Calculated properties

Crystal & Symmetry & Functional & ρλ along the worst axis [×10⁻¹⁶ Ω m²] \\
\hline
Pt$_2$Zr$_2$La & I4/mmm, #139 & DFT (r2SCAN) & 15.9 \\